First-principles data

When EuGa3(BO3)4 in C2 is calculated with r²SCAN, the magnetisation is 0.36 T. We ran r²SCAN on CaAgO2 (calcium silver oxide) in Cmme, orthorhombic and found that its plasma frequency is 2.81 eV, its rms Fermi velocity is 4.65 ×10⁵ m/s, its resistivity times mean free path is 31.1 ×10⁻¹⁶ Ω m², its lowest plasma frequency is 1.23 eV, its highest plasma frequency is 4.43 eV and its resistivity times mean free path along best axis is 13.2 ×10⁻¹⁶ Ω m². We ran r²SCAN+U on InVSbO6 in C2/c and found that its energy above hull is 52 meV/atom, its density is 6.13 g/cm³ and its formation energy with spin-orbit coupling is -1.984 eV/atom. When Fe6GaSi in P4/mmm is calculated with r²SCAN, the magnetisation is 1.80 T and the spin polarisation at Fermi level is 31 %.